With WC, we obtain for Li2PbGeS3Se in Cmc21 (Cm order with 39% unlike pairs) (remark: doubtful: it includes the strain energy of another functional's geometry) a heat of formation of -0.9 eV atom⁻¹.
With vdW-DF2, we obtain for ordered In₀.₅Al₁.₅NAs in R3m, #160 a heat of formation of -0.6 eV atom⁻¹.
With PET-OMat-S (machine-learned potential), we obtain for Y3Pd3Zn2Cd in Amm2 a heat of formation of -0.8 eV atom⁻¹.
Calculations on Pd2AuAgSn4 in P-3m1 with DFT (r2SCAN) yield a heat of formation of -0.3 eV atom⁻¹.